Computed values

otherwise clean GaAs(110), reaction CH3* → CH2* + H* (decomposition of an adsorbed fragment; the group's H moves to a surface Ga atom that is two bonds from its site, and its C atom bonds to a surface As atom that is bonded to its site) at two bonded surface atoms (Ga-CH3 and As-H), 1.35 nm² cell; r²SCAN+rVV10 (remark: not checked against measurements); reaction energy: 1.27 eV
dissociation of adsorbed CCHCHC into adsorbed CHCHC and adsorbed carbon on the Si-terminated hexagonal MoSi2(10-11) surface; optB88-vdW//rev-vdW-DF2 (remark: not checked against measurements); reaction energy at infinite separation of the adsorbed species: -0.12 eV
cleavage of SiH3Cl* into SiH3* and Cl* on NiSi(111) with Ni/Si termination and 1.9 preadsorbed Cp per nm², in-plane cell area 1.54 nm²; optB88-vdW//rev-vdW-DF2 (remark: not checked against measurements; an adsorbed state may be short-lived); reaction energy at infinite separation of the adsorbed species: -1.49 eV
reaction Ni(Me-amd)2* → Ni(CH3NC(CH3)NCH2)(Me-amd)* + H* on Ni(111), Me-amd: N,N'-dimethylacetamidinate; optB88-vdW//rev-vdW-DF2 (remark: this method puts whole depositions too far uphill); reaction energy at infinite separation of the adsorbed species: -0.14 eV
CH2OH* → CHOH* + H* on Si-terminated ZrSi2(021) (c < a < b); optB88-vdW//rev-vdW-DF2 (remark: not checked against measurements); reaction energy at infinite separation of the adsorbed species: 0.46 eV
a-ZnSnO3, reaction Zn-O + HF → Zn-F + H-O of one molecule with one Zn-O bond, arithmetic mean across 3 typical bonds; r²SCAN on r²SCAN+rVV10 geometries (remark: the same calculation in r2SCAN+rVV10 missed its lab check on reaction energies; a learned potential made the glass; the search is unsure in glasses with a metal; many such bonds gave no path; at some sites the attacked bond doesn't fully break; at some sites it includes a lasting rearrangement of the glass); energy of the product minus that of the free molecule plus the empty glass: 0.06 eV
CH3C(C)NCCHN(ads) → CH3C(C)NC(ads) + HCN(ads) on CoAl(110) (Al/Co termination, Al precoverage 14.3 nm⁻²), in-plane cell area 0.91 nm²; optB88-vdW//rev-vdW-DF2 (remark: not checked against measurements; an adsorbed state may be short-lived); reaction energy at infinite separation of the adsorbed species: 0.58 eV
the reaction SiH2I2* → SiHI2* + H* on Si-terminated NbSi2(10-12) precovered with 6.5 Br per nm², 1.53 nm² cell; rev-vdW-DF2 (remark: not checked against measurements; the surface itself rearranges; the layer rearranges into a higher form than its reference, and a lower one may exist); reaction energy at infinite separation of the adsorbed species: 0.20 eV